Calculations on an intermediate of the gas-phase reaction Hf(N(CH3)2)3Cp + cyclo[OSiH2OSiH2] → Hf(OSiH2OSiH2N(CH3)2)(N(CH3)2)2Cp (singlet, with both the old and the new bonds; second reactant: a molecular model of a siloxane ring of two Si; surface modeled: silica) with ωB97M-V//ωB97X-D3(BJ) (remark: not checked against measurements) yield an enthalpy at 298 K relative to the separated reactants of -122.5 kJ/mol.

With HSE06 on r²SCAN geometries, we obtain for an O atom (bonded to 1 In, 1 Ga and 1 Zn; 2.56 Å from the defect) at an O vacancy holding two H (charge 0; as two H on metals; the missing O was bonded to 1 In and 3 Zn; nearest metals Zn at 1.9 Å, Zn at 2.1 Å, Zn at 2.3 Å, In at 2.6 Å and Zn at 3.1 Å) in a-In–Ga–Zn–O with cation ratio In:Ga:Zn = 1:1:4 (remark: such values missed their lab check; a learned potential made the glass) a quadrupole coupling C_Q of ¹⁷O of 2.74 MHz.

With r²SCAN+rVV10, we obtain for CF2 on hydroxylated w-ZnO(0001) with 5.6 bridge-bonded OH per nm² (coverage 0.92 per nm², reacted: split into CF (on O and Zn) and F (on Zn), 1 C-F bond opened) (remark: not checked against measurements; the slab has an unscreened polarization field; other products may be lower) a reactive adsorption energy from the gas (negative if exothermic) of -3.87 eV.

With PBEsol ΔSCF on r²SCAN geometries, we obtain for the H-O pair (H_i–O_i) in HZO (Pc, no. 7) (polar orthorhombic phase, Hf and Zr in alternate (001) planes, charge +1, on the O site with 2 Zr at 2.04 to 2.16 Å and 1 Hf at 2.13 Å, atom: O with 1 H at 0.97 Å, 2 Hf at 2.16 to 2.23 Å, 1 Zr at 2.39 Å and 1 O at 2.43 Å, 1.0 Å from the defect) (remark: such values missed their lab check) a core-level O 1s binding-energy shift (relative to the same site in the perfect crystal) of 2.35 eV and a core-level O 1s binding-energy shift (relative to the mean over O's sites in the perfect crystal) of 2.12 eV.

Calculations on the ionizing electron–TiF4(OH2) collision in the gas phase that yields the TiF4 cation, a neutral H2O fragment and 2 free electrons with B2GP-PLYP-D3(BJ)//ωB97X-D3(BJ) (remark: not checked against measurements) yield a thermochemical threshold energy at 0 K of 14.88 eV.

With rev-vdW-DF2, we obtain for Al(C2H5)2 adsorbed on Al/Ni-terminated NiAl(110) a net Bader charge on the adsorbate of 0.47 e, a work function change on adsorption (one adsorbate per 0.94 nm²) of -0.28 eV and a highest harmonic wavenumber of the adsorbate of 2979 cm-1.

With RPBE on rescaled r²SCAN geometries, we obtain for an isolated [110] nanowire with a diameter of 0.49 nm, made of ruthenium aluminide (Pm-3m, no. 221) (wire stoichiometry Al3Ru3, 6 atoms in the 1D unit cell, temperature 300 K, axial current flow) (remark: not checked against measurements; partly reconstructed from the ideal cut; functionals differ widely on its moments; its moments gain little, and may vanish with more k-points; another spin state competes) a ballistic conductance (Fermi level shifted by -0.2 eV) of 1.96 G₀, a ballistic conductance (Fermi level shifted by -0.1 eV) of 1.12 G₀, a ballistic conductance (Fermi level shifted by +0.1 eV) of 0.806 G₀ and a ballistic conductance (Fermi level shifted by +0.2 eV) of 1.46 G₀.

Calculations on I in place of one Ti atom 4.0 Å below the Al-terminated Al3Ti(110) surface (I relaxes off the site) with BEEF-vdW on rescaled rev-vdW-DF2 geometries (remark: the same calculation in rev-vdW-DF2 missed its lab check on pure metals; a host atom moved far off its site) yield a substitution energy (I taken from gaseous HI minus ½ H2, Ti returned to solid Ti) of 3.77 eV.